DFT results

crystal & space group & system & theory & remark & result \\
\hline
orthorhombic Cd2ZnSeTe2 & Cmc2_1, orthorhombic & - & r2SCAN+SOC & - & conduction-band effective mass 0.10 mₑ \\
tetragonal intermetallic WPt3Cu2(101) surface & P4/mmm, tetragonal & thickness t = 8.0 Å & PBEsol & - & surface energy σ 2.4 J/m^2 \\
hexagonal yttrium platinum aluminum silicide (Y3PtAl3Si2) & P-62m, hexagonal & (10-10) slab, thickness t = 5.9 Å & HSE12 & - & density of states within about 0.2 eV of the Fermi energy 0.235 states/eV per atom \\
trigonal calcium gold indium germanide (Ca3AuIn3Ge2) & P31m, trigonal & neutral Vac_In center, vs. pure elements, 27 atoms/cell & r²SCAN & - & formation enthalpy 1.1 eV \\
Pb3SnSSe3 & Cm & - & PET-OMat-S (machine-learned potential) & - & mean atomic volume 29 Å^3/atom \\
cubic nickel silicide (Ni3Si) & Pm-3m, cubic & Re_Si center, x_Re = 25% & PBEsol+DMFT & - & maximum PM-phase persistent d-shell moment 0.052 Bohr magnetons; largest instantaneous d-shell magnetic moment 1.013 Bohr magnetons \\
cubic intermetallic VIr3 & Pm-3m, cubic & Ag_V center, 1/8 substitution & r2SCAN+SOC & - & density of states within about 0.4 eV of the Fermi energy 0.653 states/eV per atom \\
tetragonal hafnium zirconium vanadium nitride (Hf3Zr2VN6) & P4mm, tetragonal & neutral Va_Hf center (site 3 of 3), cell size N_atoms = 48 & MS0 & not the ground state; doubtful & total spin magnetic moment of the cell 8.916 Bohr magnetons \\
hexagonal zinc molybdenum nitride (ZnMoN2) & P6_3mc, hexagonal & (11-20) slab, thickness t = 7.2 Å & HSEsol & - & conduction band minimum below the vacuum level 3.7 eV \\
monoclinic In2Ga2N3As & Cm, monoclinic & - & PBEsol & - & a-axis lattice constant 13.43 Å; b lattice parameter 3.415 Å; cell length c 6.231 Å; D_calc 6.349 g/cm3; avg. NN distance r_NN 2.083 Å; conventional unit cell angle β 117.2 deg \\
triclinic Mo4ReS5Se5 & P1, triclinic & As_Se center (site 4 of 5), 1/10 substitution & rVV10 & doubtful: the cells may differ in a second way, such as a distortion that only some of them made, so their differences needn't come from the stated change & density of states within about 0.4 eV of the Fermi energy 0.144 states/eV per atom; spin polarisation near the Fermi level 10.98 %; total spin magnetic moment of the cell 0.826 Bohr magnetons; largest atomic spin magnetic moment 0.276 Bohr magnetons \\
monoclinic intermetallic AuAg2Sn4(001) surface & C2/m, monoclinic & thickness t = 5.5 Å & r²SCAN & - & avg. NN distance r_NN 2.819 Å; slab thickness between the outermost nuclei 3.696 Å; separation of the closest pair of atoms 2.813 Å \\
tetragonal potassium scandium bismuth selenide (K2Sc2Bi2Se) & I4/mmm, tetragonal & - & HISS & - & density of states within about 0.4 eV of the Fermi energy 0.149 states/eV per atom \\
BeZnGe2As4 & I-4 & - & PBEsol & - & Debye temperature Θ_D from the average sound velocity 358.5 K \\
Tl2CuAsO4 & P21 & neutral Tl vacancy (3-fold site), 32-atom cell, from the pure elements & PET-OMat-S (machine-learned potential) & doubtful: it relaxed to a cell whose proportions differ from the given one's by over 8% & formation enthalpy 1.4 eV \\
monoclinic Cd2Si2SbPAs2 & C2, monoclinic & - & HSE06 & - & compression modulus 67 GPa \\